a calculation of effective masses (r2SCAN on HSE06+D3's structure, without spin-orbit coupling) gives tetragonal Zn₂SeBr₂ (P-4m2) an average hole effective mass of 0.99 m_e, an electron density-of-states effective mass of 0.24 m_e, a minimum directional electron effective mass of 0.23 m_e, a maximum directional electron effective mass of 0.30 m_e, an interband spacing to the next-higher band at the electron band edge of 1.16 eV and a density of states effective mass of holes m_dh of 3.67 m_e.
a calculation of effective masses (r2SCAN on HSE06+D3's structure, without spin-orbit coupling) predicts that monoclinic SnZrS₄ (P2/m) has an average hole effective mass of 0.68 m_e, an electron density-of-states effective mass of 0.50 m_e, a minimum directional electron effective mass of 0.24 m_e, a maximum directional electron effective mass of 1.13 m_e, an interband spacing to the next-higher band at the electron band edge of 1.95 eV and a density of states effective mass of holes m_dh of 1.50 m_e.
r2SCAN+U+rVV10, averaged at 300 K predicts that trigonal CrMnNaBr₆ (P312) has an average hole effective mass of 2.81 m_e.
a calculation of effective masses (r2SCAN on HSE06's structure, without spin-orbit coupling) predicts that LiScAs2O7 (C2) has an average hole effective mass of 3.95 m_e, an electron density-of-states effective mass of 0.62 m_e, a minimum directional electron effective mass of 0.45 m_e, a maximum directional electron effective mass of 0.87 m_e, an interband spacing to the next-higher band at the electron band edge of 1.28 eV and a density of states effective mass of holes m_dh of 4.77 m_e.
r2SCAN+rVV10, averaged at 300 K predicts that monoclinic ZrNa₂O₃ (C2/m) has an average hole effective mass of 4.33 m_e.
r2SCAN+rVV10, averaged at 300 K gives orthorhombic CrK₂As (Cmcm) an average hole effective mass of 2.49 m_e.
r2SCAN, averaged at 300 K gives triclinic ZrCaGeO₅ (P-1) an average hole effective mass of 1.84 m_e.
r2SCAN+D4, averaged at 300 K predicts that orthorhombic BiBrCl₂ (Immm) has an average hole effective mass of 0.37 m_e.
r2SCAN, averaged at 300 K predicts that orthorhombic AlLuGeO₅ (Pbam) has an average hole effective mass of 6.65 m_e.
a calculation of effective masses (r2SCAN on HSE06+D3's structure, without spin-orbit coupling) gives LiCaP (Pnma) an average hole effective mass of 0.43 m_e, an electron density-of-states effective mass of 0.80 m_e, a minimum directional electron effective mass of 0.24 m_e, a maximum directional electron effective mass of 1.73 m_e, an interband spacing to the next-higher band at the electron band edge of 0.52 eV and a density of states effective mass of holes m_dh of 0.49 m_e.
r2SCAN+rVV10, averaged at 300 K gives monoclinic Ag₃CsS₂ (C2/m) an average hole effective mass of 0.89 m_e.
r2SCAN, averaged at 300 K gives monoclinic TeO₂ (P2₁/c) an average hole effective mass of 1.13 m_e.
r2SCAN+rVV10, averaged at 300 K gives InSb2S4Cl (C2/m) an average hole effective mass of 1.30 m_e.
r2SCAN+rVV10, averaged at 300 K predicts that orthorhombic Mn₂Cs₃GeCl₉ (Amm2) has an average hole effective mass of 0.28 m_e.
a calculation of effective masses (r2SCAN on HSE06's structure, without spin-orbit coupling) gives tetragonal Ga₄CuAs₃S₂ (I-4m2) an average hole effective mass of 0.86 m_e, an electron density-of-states effective mass of 0.08 m_e, a minimum directional electron effective mass of 0.09 m_e, a maximum directional electron effective mass of 0.11 m_e, an interband spacing to the next-higher band at the electron band edge of 1.25 eV and a density of states effective mass of holes m_dh of 1.72 m_e.
r2SCAN, averaged at 300 K gives monoclinic AgPH₂Se₂ (C2/m) an average hole effective mass of 0.90 m_e.
r2SCAN+rVV10, averaged at 300 K gives orthorhombic SnCdLi₂S₄ (Pmn2₁) an average hole effective mass of 1.71 m_e.
r2SCAN, averaged at 300 K predicts that ZrBrCl4 (P-1) has an average hole effective mass of 25.40 m_e.
r2SCAN+D4, averaged at 300 K predicts that rhombohedral Ac₂CCl₂ (R-3m) has an average hole effective mass of 2.10 m_e.
r2SCAN, averaged at 300 K predicts that orthorhombic Hg₂AgAsBr₂ (Pna2₁) has an average hole effective mass of 2.54 m_e.
r2SCAN+rVV10, averaged at 300 K predicts that CsGeI3 (R3m) has an average hole effective mass of 0.13 m_e.
r2SCAN, averaged at 300 K predicts that rhombohedral Cd₂P₂Se₆ (R-3) has an average hole effective mass of 1.23 m_e.
r2SCAN+rVV10, averaged at 300 K gives epsilon-InSe (P-6m2) an average hole effective mass of 0.30 m_e. Experiment gives InSe (hexagonal) a hole mass of 0.5 m_e (in the basal plane).
r2SCAN, averaged at 300 K predicts that rhombohedral SnSr₃S₄ (R3m) has an average hole effective mass of 0.23 m_e.